First-principles data

formula, space group, case, functional, frequency below which heat is carried (50%) [cm-1], frequency below which heat is carried (90%) [cm-1]
Ca3MgFe2(CO3)6, P-1, at 600 K, r2SCAN+U, 81, 207